Calculated properties

1. La2CdZnP2O2 in P-4m2, on the lattice of La2CdZnAs2O2: HSE06 hybrid DFT calculated minimum direct energy gap 1.851 eV
2. nickel molybdenum fluoride (NiMoF₆) in R3̄, rhombohedral, uniaxial strain ∥ [0001]: -1.2%: evGW@r²SCAN calculated minimum direct energy gap 4.493 eV
3. LiTlBr₂Cl₂ in Cm, monoclinic: MN15-L calculated minimum direct energy gap 2.240 eV
4. InGaAl₈As₄P₆ in Pm, monoclinic, under biaxial strain of +1.5% in the (001) plane: evGW@r²SCAN calculated minimum direct energy gap 2.154 eV
5. ScAl3N4 in R3m, -0.75% biaxial strain in the (11-20) plane: mBJ calculated minimum direct energy gap 4.290 eV
6. SrHOF in P6₃mc, hexagonal: HSE06 hybrid DFT calculated minimum direct energy gap 6.616 eV
7. SrMg₂P₂O₈ in R3̄, rhombohedral, in the unit cell of SrMg₂As₂O₈: B1WC calculated minimum direct energy gap 6.462 eV
8. CuAg₃Hg₂Si₂S₈ in P1, triclinic, P = 1 GPa: GW (G0W0@r²SCAN) calculated minimum direct energy gap 1.355 eV